Calculated properties

We ran r2SCAN meta-GGA on Ba5(AsO4)2(SO4)S (space group Pm, monoclinic) and found that its ⟨V_Bader⟩(Ba) is 24.7 Å³, its ⟨V_Bader⟩(As) is 8.0 Å³, its ⟨V_Bader⟩(S) is 17.7 Å³ and its ⟨V_Bader⟩(O) is 16.6 Å³.
When MgPd3B (space group P4/mbm, tetragonal) is calculated with r2SCAN meta-GGA, the ⟨V_Bader⟩(Mg) is 5.9 Å³, the ⟨V_Bader⟩(Pd) is 19.4 Å³ and the ⟨V_Bader⟩(B) is 6.5 Å³.
We ran r2SCAN meta-GGA on La4RhGe (space group P21/m, monoclinic) and found that its ⟨V_Bader⟩(La) is 28.7 Å³, its ⟨V_Bader⟩(Rh) is 33.0 Å³ and its ⟨V_Bader⟩(Ge) is 36.5 Å³.
When TmCuSn (space group P63/mmc, hexagonal) is calculated with r2SCAN meta-GGA, the ⟨V_Bader⟩(Tm) is 16.5 Å³, the ⟨V_Bader⟩(Cu) is 17.8 Å³ and the ⟨V_Bader⟩(Sn) is 28.4 Å³.
We ran r2SCAN meta-GGA on Ti6Ga2N (space group I4/mmm, tetragonal) and found that its ⟨V_Bader⟩(Ti) is 12.5 Å³, its ⟨V_Bader⟩(Ga) is 23.5 Å³ and its ⟨V_Bader⟩(N) is 11.5 Å³.
We ran r2SCAN+rVV10 on C16H18O2 (space group Fdd2, orthorhombic) and found that its ⟨V_Bader⟩(C) is 9.9 Å³, its ⟨V_Bader⟩(H) is 6.6 Å³ and its ⟨V_Bader⟩(O) is 14.5 Å³.
We ran r2SCAN+U on AgCoMnCl6 (space group P-31c, trigonal) and found that its ⟨V_Bader⟩(Ag) is 18.0 Å³, its ⟨V_Bader⟩(Co) is 10.5 Å³, its ⟨V_Bader⟩(Mn) is 10.2 Å³ and its ⟨V_Bader⟩(Cl) is 26.4 Å³.
We ran r2SCAN+U on FeAu3O6 (space group C2/m, monoclinic) and found that its ⟨V_Bader⟩(Fe) is 7.7 Å³, its ⟨V_Bader⟩(Au) is 17.7 Å³ and its ⟨V_Bader⟩(O) is 11.5 Å³.
When Cs2Rb2Sb2O5 (space group Cm, monoclinic) is calculated with r2SCAN+rVV10, the ⟨V_Bader⟩(Cs) is 35.3 Å³, the ⟨V_Bader⟩(Rb) is 26.9 Å³, the ⟨V_Bader⟩(Sb) is 28.1 Å³ and the ⟨V_Bader⟩(O) is 18.3 Å³.
We ran r2SCAN meta-GGA on CmHP4O12 (space group P-1, triclinic) and found that its average Bader volume of Cm is 17.4 Å³, its ⟨V_Bader⟩(H) is 1.4 Å³, its ⟨V_Bader⟩(P) is 2.8 Å³ and its ⟨V_Bader⟩(O) is 16.5 Å³.
We ran r2SCAN+rVV10 on C14H11NO4S (space group P-1) and found that its ⟨V_Bader⟩(C) is 10.2 Å³, its ⟨V_Bader⟩(H) is 6.5 Å³, its ⟨V_Bader⟩(O) is 16.9 Å³, its ⟨V_Bader⟩(N) is 16.9 Å³ and its ⟨V_Bader⟩(S) is 5.9 Å³.
We ran r2SCAN meta-GGA on Y6AuC3 (space group P21/m, monoclinic) and found that its ⟨V_Bader⟩(Y) is 17.9 Å³, its ⟨V_Bader⟩(Au) is 39.6 Å³ and its ⟨V_Bader⟩(C) is 22.2 Å³.